Simulation summary

With r2SCAN+rVV10, we obtain for C12H12Cl2CoN2 in P-1 a 2p orbital population per N atom (occupied states) of 3.6, a VBM-referenced center of mass of the occupied N 2p partial DOS of -5.56 eV, a 1s orbital population per H atom (occupied states) of 0.7, a VBM-referenced center of mass of the occupied H 1s partial DOS of -6.29 eV, a 3d orbital population per Co atom (occupied states) of 7.3 and a VBM-referenced center of mass of the occupied Co 3d partial DOS of -2.00 eV.
With r2SCAN+U, we obtain for MgO10P2V2 in P1, #1 a 3d orbital population per V atom (occupied states) of 2.9, a VBM-referenced center of mass of the occupied V 3d partial DOS of -3.71 eV, a 3p orbital population per P atom (occupied states) of 1.0, a VBM-referenced center of mass of the occupied P 3p partial DOS of -6.52 eV, a 2p orbital population per O atom (occupied states) of 5.0 and a VBM-referenced center of mass of the occupied O 2p partial DOS of -4.17 eV.